ScAlN2 (C2/m)
functional: HISS
computed smallest direct gap: 4.346 eV

cubic TaPtAl (F-43m, cubic), -3.6% strain along [110], no Poisson relaxation
functional: hybrid DFT (HSE06)
computed smallest direct gap: 0.788 eV

Rb2Cu2HfS4 (C222), -1.5% uniaxial strain along [001]
functional: DFT (r2SCAN)
computed smallest direct gap: 2.553 eV

orthorhombic Ge4SnTe5 (Immm, orthorhombic)
functional: hybrid DFT (HSE06)
computed smallest direct gap: 0.294 eV